formula; case; theory; remark; surface segregation energy of a substitutional solute from bulk CuAl2 onto the CuAl2 fracture surface (< 0 when bound) [eV]
Ti substituting for Cu at the coincidence interface of Al-terminated θ-CuAl2(001) with two sheets of graphene; one solute atom per 1.08 nm², matched at 3:20 surface cells, rotated by 15°, graphene strained by 3.5% and -0.4%; r2SCAN+rVV10; "not checked against measurements; an idealized interface, with no sites tried inside the graphene; may depend strongly on the coverage"; -0.45